Simulation summary

Formula, Symmetry, System, Theory, Remark, Electron effective mass m* [m_e]
CsKLaBiS₄, P2/m, -, r²SCAN, doubtful, 0.47
Li2PdBr6, R-3, -, BEEF-vdW, doubtful, 1.93
Cs₂SiH₆, Fm3̄m, -2% uniaxial strain along [001], GAM, -, 0.45
C₄H₄N₈, P2₁/c, -, TASK, -, 1.80
MgZrRhIn, F4̄3m, -, mTASK, -, 0.81
C₄H₁₀Br₂CuN₁₀, P1̄, at 2 GPa, rVV10, doubtful, 4.70
AcCd₂BiO₆, R3, "-3.6% biaxial strain in the (0001) plane, other dimensions held", HSE, -, 0.31
PbZn₃Se₂Te₂, Pmm2, -, optB88-vdW, -, 0.26
sodium antimonate, Cmcm, -2% uniaxial strain along [010], GGA-PBEsol, -, 0.47
ZnPb₄Se₄Te, I4mm, -, r²SCAN, -, 0.23
C₇H₄Br₂Se, P2₁/m, -, r²SCAN+D3(BJ)-ATM, doubtful, 1.41
carbon diselenide, Pa3̄, -, vdW-DF2, -, 2.14